1. Nb$_2$W$_4$Mo$_3$ (space group #164), (10$\bar{1}$0) slab, 7.8 Å thick layer: HSE06 E$_{vac}$ − E$_F$ 4.06 eV
2. CaYPd$_4$Al$_2$ (space group #187), (11$\bar{2}$0) slab, 4.3 Å thick layer: mBEEF E$_{vac}$ − E$_F$ 3.75 eV
3. IrNi$_5$ (space group #38), (010) slab, 5.1 Å thick layer: HSE06 (remark: doubtful: the k-mesh, or the interpolation on it, may be too coarse) E$_{vac}$ − E$_F$ 4.21 eV
4. ScIrGa2, (110) film, about 8 Å thick (on the ordered crystal's own axes): r2SCAN E$_{vac}$ − E$_F$ 3.53 eV
5. Nb$_3$Al$_8$ (space group #12), (100) slab, 13.8 Å thick layer: vdW-DF2 E$_{vac}$ − E$_F$ 3.84 eV
6. Ba$_2$SrTaO$_6$ (space group #12), (010) slab, 6.0 Å thick layer: r2SCAN E$_{vac}$ − E$_F$ 4.68 eV
7. Ag4Cu (space group Cmcm), (100) surface, 4.0 Å film: HSE06 E$_{vac}$ − E$_F$ 4.36 eV
8. TaW$_2$Mo (space group #225), (110) slab, 9.0 Å thick layer: SOGGA E$_{vac}$ − E$_F$ 4.71 eV
9. Ba$_3$Ag$_4$Sn$_2$ (space group #12), (001) slab, 9.3 Å thick layer: r²SCAN+SOC E$_{vac}$ − E$_F$ 3.47 eV
10. PdAg$_3$ (space group #194), (10$\bar{1}$1) slab, 10.1 Å thick layer: PBEsol E$_{vac}$ − E$_F$ 4.58 eV
11. MgTaPt$_2$, (110) thin film, about 12 Å thick, with zinc in place of the outermost magnesium: PBEsol E$_{vac}$ − E$_F$ 4.81 eV
12. La$_2$PdZn (space group #11), (010) slab, 9.2 Å thick layer: r²SCAN+SOC E$_{vac}$ − E$_F$ 3.05 eV
13. PtB (space group #139), (100) slab, 5.7 Å thick layer: TM E$_{vac}$ − E$_F$ 4.95 eV
14. AuZnGe (space group #216), (110) slab, 10.7 Å thick layer: optPBE-vdW E$_{vac}$ − E$_F$ 4.76 eV
15. V$_{10}$Co (space group #12), (110) slab, 7.7 Å thick layer: OFR2 E$_{vac}$ − E$_F$ 4.00 eV
16. HfZrSbAs (space group #187), (11$\bar{2}$0) slab, 5.8 Å thick layer: PBEsol E$_{vac}$ − E$_F$ 4.12 eV
17. Mg$_4$IrPtAl$_2$ (space group #187), (11$\bar{2}$0) slab, 10.8 Å thick layer: SG4 E$_{vac}$ − E$_F$ 4.13 eV
18. Ta2NbAsP2 (space group Amm2), (010) surface, 19.9 Å film: r²SCAN+D3(BJ)-ATM E$_{vac}$ − E$_F$ 4.29 eV
19. delafossite AgAlO2 (space group R-3m), (10-10) surface, 5.0 Å film: PBEsol E$_{vac}$ − E$_F$ 5.00 eV
20. Ir$_2$Co (space group #139), (001) slab, 10.9 Å thick layer: PBEsol E$_{vac}$ − E$_F$ 5.62 eV
21. RhPt$_8$Al$_2$ (space group #12), (100) slab, 13.3 Å thick layer: PBEsol E$_{vac}$ − E$_F$ 4.91 eV
22. CaRuSn, (100) film, about 9 Å thick (on the ordered crystal's own axes), with Sr for the outermost Ca: r2SCAN E$_{vac}$ − E$_F$ 3.20 eV
23. VNi2Al (space group P4/mmm), (110) surface, 3.7 Å film: HSE06 (remark: doubtful: the cells may be in different spin or electronic states, so their differences needn't come from the stated change) E$_{vac}$ − E$_F$ 4.29 eV
24. Ta$_5$Te$_2$ (space group #139), 2D sheet, number of layers: 2: r²SCAN+D3(BJ)-ATM E$_{vac}$ − E$_F$ 3.80 eV
25. LaSc5Rh4 (space group P4/mmm), (101) surface, 12.6 Å film: r²SCAN+SOC E$_{vac}$ − E$_F$ 3.47 eV
26. La$_2$Co$_2$Ge$_2$N (space group #12), (010) slab, 9.8 Å thick layer: HSE06 E$_{vac}$ − E$_F$ 3.61 eV
27. TaAl$_6$, (101) thin film, ≈8-Å-thick layer, film plane {771} in the underlying cubic frame, outermost Al exchanged for In: r2SCAN E$_{vac}$ − E$_F$ 4.25 eV
28. ZrInSn (space group #63), (001) slab, 8.3 Å thick layer: LDA E$_{vac}$ − E$_F$ 4.31 eV
29. Li$_2$HgHF$_6$ (space group #12), (100) slab, 8.4 Å thick layer: HSE03+SOC E$_{vac}$ − E$_F$ 8.07 eV
30. TaCo$_4$Al$_5$ (space group #123), (110) slab, 8.0 Å thick layer: HSE06 E$_{vac}$ − E$_F$ 4.53 eV
31. Sc$_4$CoCu$_3$ (space group #123), (110) slab, 4.5 Å thick layer: PBEsol E$_{vac}$ − E$_F$ 3.39 eV
32. Ti$_2$TaMo$_2$ (space group #166), (0001) slab, 13.9 Å thick layer: LDA E$_{vac}$ − E$_F$ 3.87 eV